We ran DFT-r2SCAN on Ti4MgS8 (R-3m, no. 166) and found that its electrons per atom (filled shells, Ti 3d) is 2.7, its band centre from the Fermi level (filled shells, Ti 3d) is -3.53 eV, its electrons per atom (filled shells, S 3p) is 4.7 and its band centre from the Fermi level (filled shells, S 3p) is -3.76 eV.
We ran r2SCAN+U on Ti5Mn3Y3Ca5O24 (P1, no. 1) and found that its electrons per atom (filled shells, O 2p) is 5.1 and its band centre from the valence band top (filled shells, O 2p) is -3.88 eV.